DFT results

With DFT (r2SCAN), we obtain for LBO (B3LiO5) an elastic constant (C44) of 74.0 GPa, an elastic constant (C55) of 87.6 GPa and an elastic constant (C66) of 42.3 GPa.